Simulation summary

## Mg4Ag3Au (Im-3m)
PBE+D4 results
formation energy per atom: -0.26 eV per atom

## MgO$_{2}$Zn (R$\bar{3}$m)
rSCAN results
remark: doubtful: it includes the strain energy of another functional's geometry
formation energy per atom: -2.30 eV per atom

## TaMoS4 (Cm), sheet, 1 layer
PBE+D3(BJ) results
formation energy per atom: -0.97 eV per atom

## Fe$_{2}$SSe (P4mm)
LDA results
remark: doubtful: it includes the strain energy of another functional's geometry
formation energy per atom: -0.46 eV per atom

## BrCsI$_{2}$Sn perovskite (P4/mmm)
revPBE results
remark: doubtful: it includes the strain energy of another functional's geometry
formation energy per atom: -1.07 eV per atom

## Al6P2As3Sb (Cm)
SCAN results
remark: doubtful: it includes the strain energy of another functional's geometry
formation energy per atom: -0.56 eV per atom

## AlB$_{5}$N$_{6}$ (Cm), freestanding sheet, thickness 1 layer
LDA results
remark: doubtful: it includes the strain energy of another functional's geometry
formation energy per atom: -1.27 eV per atom

## GeS$_{4}$Sn (P2/m)
LDA results
remark: doubtful: it includes the strain energy of another functional's geometry
formation energy per atom: -0.42 eV per atom

## defect chalcopyrite Al$_{2}$CdTe$_{4}$
RPBE+D3 results
formation energy per atom: -0.47 eV per atom

## AsKO$_{3}$Zn$_{4}$ (P$\bar{6}$m2)
LDA results
remark: doubtful: it includes the strain energy of another functional's geometry
formation energy per atom: -1.07 eV per atom

## Sb4SSe2Te3 (Cm)
r²SCAN+rVV10 results
remark: doubtful: it includes the strain energy of another functional's geometry
formation energy per atom: -0.18 eV per atom

## AlIn3Ga2P2Sb4 (C2)
PBEsol results
formation energy per atom: -0.13 eV per atom